Compound; Case; Functional; Remark; O 1s XPS binding energy referred to the vacuum level of the surface before adsorption and calibrated to a single measured peak [eV]; O 1s binding energy shift relative to the substrate peak [eV]
α-cristobalite SiO2(101) with 4.9 single silanols per nm²; "surface O atom (bonded to 2 Si, and to Y of the adsorbate; 1.7 Å below the adsorbate-free surface's top heavy atom) beside the adsorbed product of the step Y-O-H* + HfCl4 → Y-O-HfCl3* + HCl (earlier: YCp3 binds at O-H and loses Cp as CpH, then H2O replaces the grafted group's Cp with OH, releasing CpH (twice)), coverage 0.61 per nm²"; PBEsol ΔSCF on r²SCAN+rVV10 geometries; "its lab check passed, but had no case like this; one OH had gained or lost an atom beforehand, which the equation doesn't show; the product may have lower forms"; 538.49; 0.55